Computed values

NiRh2 (Immm, #71), on the lattice of IrRh2 by WC → mean density of states in a window of roughly ±0.2 eV centred on E_F 2.052 states/eV per atom, mean carrier speed at the Fermi energy 2.347 10⁵ m/s, maximum spin magnetic moment on a single atom 0.000 μB
L21 TiCo2Si by PBEsol+SOC → mean density of states in a window of roughly ±0.2 eV centred on E_F 0.463 states/eV per atom, maximum spin magnetic moment on a single atom 0.977 μB, largest orbital moment magnitude on any atom 0.026 μB
NbRuRhPt (Pmmm, #47) by r2SCAN-L → mean density of states in a window of roughly ±0.2 eV centred on E_F 0.572 states/eV per atom, mean carrier speed at the Fermi energy 5.015 10⁵ m/s
Au3AgZn4 (R-3m, #166), +2.25% shear strain between [0001] and [11-20] by HSE03 → mean density of states in a window of roughly ±0.2 eV centred on E_F 0.222 states/eV per atom, strain energy per atom 0.606 meV atom⁻¹, shear stress component 0.587 GPa
ScHfCo4 (F-43m, #216) by WC → mean density of states in a window of roughly ±0.2 eV centred on E_F 1.126 states/eV per atom
ZrGa (P4/mmm, #123), on the lattice of ZrAl by BEEF-vdW → mean density of states in a window of roughly ±0.2 eV centred on E_F 0.674 states/eV per atom, mean carrier speed at the Fermi energy 5.392 10⁵ m/s, direction-averaged Drude plasma frequency 5.667 eV, intraband plasma energy for polarisation parallel to the basal plane 6.109 eV, Drude plasma energy ħω_p along the c axis 4.658 eV, orientationally averaged ρλ figure of merit 9.741 10⁻¹⁶ Ω m²
ordered Pd4Sn0.5Ge0.5 (C2/m, #12) by rVV10 → mean density of states in a window of roughly ±0.2 eV centred on E_F 0.455 states/eV per atom
VWRhPt (Pmmm, #47), +3% shear strain between [100] and [001] by LDA → mean density of states in a window of roughly ±0.2 eV centred on E_F 0.569 states/eV per atom, mean carrier speed at the Fermi energy 5.661 10⁵ m/s
MgAg3 (I4/mmm, #139) by r2SCAN → mean density of states in a window of roughly ±0.2 eV centred on E_F 0.272 states/eV per atom, mean carrier speed at the Fermi energy 13.62 10⁵ m/s, direction-averaged Drude plasma frequency 8.818 eV, intraband plasma energy for polarisation parallel to the basal plane 8.731 eV, Drude plasma energy ħω_p along the c axis 8.991 eV, orientationally averaged ρλ figure of merit 8.808 10⁻¹⁶ Ω m²
GaGe2Sb (I-42d, #122) by SCAN+rVV10 → mean density of states in a window of roughly ±0.2 eV centred on E_F 0.028 states/eV per atom
CsAuAlF6 (C2, #5) by PBEsol → mean density of states in a window of roughly ±0.2 eV centred on E_F 0.608 states/eV per atom
CoNiAgIr (Pmm2, #25), +1% uniaxial strain along [010] by LDA → mean density of states in a window of roughly ±0.2 eV centred on E_F 1.460 states/eV per atom, mean carrier speed at the Fermi energy 1.970 10⁵ m/s, DOS spin polarization near E_F -41.25 %, maximum spin magnetic moment on a single atom 1.583 μB
Na2Cu2TiTe4 (C2/m) by BEEF-vdW → mean density of states in a window of roughly ±0.2 eV centred on E_F 0.286 states/eV per atom
Ta2Nb2Pt (Cm), +3.6% uniaxial strain along [010] by r2SCAN+SOC → mean density of states in a window of roughly ±0.2 eV centred on E_F 0.757 states/eV per atom
CaNiN (P42/mmc, #131) by r2SCAN-L → mean density of states in a window of roughly ±0.2 eV centred on E_F 0.493 states/eV per atom
Cu2SiTe3 (Imm2) by MS1 → mean density of states in a window of roughly ±0.2 eV centred on E_F 0.116 states/eV per atom